DFT results

Q: What does r²SCAN+rVV10 give for layered hexagonal AlN alloyed with Ca and Si (16.7% and 16.7% of the cation sublattice, respectively), flat layers imposed (zero pressure, one Al₃₂Ca₈Si₈N₄₈ SQS)?
A: The volume per cation is 21.05 Å^3 and the lattice constant ratio (c/a) is 1.273.

Task: estimate the r²SCAN-D4/SMD//B3LYP-D4 result for the aqueous cleavage of the Hf-O bond of Hf(OH)3-OHf(OH)3 (a cluster model of HfO2) by F⁻ (3 further explicit waters, etchant at 1 mol/L, a path on which the metal first binds the new group) (remark: this method missed its lab check; the change with temperature is unreliable; the metal has fewer neighbors than in many solids, so may react far more easily than its film; the metal may hold too few waters; ωB97M-V's barriers on metals are below measured ones; forms with a further bridge, which can be much lower, were left out).
Answer: log10 of the Eyring rate constant per bond (s⁻¹) at 80 °C and 1 M etchant 6.0

Task: estimate the scalar-relativistic PBE0 result for an isolated pair of neutral Ar and Sc atoms (lowest electronic state found, relative to the separate atoms) (remark: not checked against measurements).
Answer: interaction energy at a separation of 3 Å 0.193 eV, interaction energy at a separation of 3.25 Å 0.114 eV and interaction energy at a separation of 3.5 Å 0.062 eV

Task: estimate the PBEsol on r²SCAN+rVV10 geometries result for an unsupported 6-cation-layer (001) slab cleaved from ferroelectric o-Hf₀.₅Zr₀.₅O₂ (Pca21) (polar axis c, Hf and Zr in alternate planes, 1×2 cell, with 2 × (OH⁻ added on the positive face and H⁺ added on the negative face), doped with 1 Ti for Hf per 53 Å² cell, dopants in the outermost cation layer at the polarization's negative face) (remark: not checked against measurements; sensitive to the arrangement of H).
Answer: ΔE_vac(doped) − ΔE_vac(undoped) with ΔE_vac taken as positive minus negative polar face -1.26 eV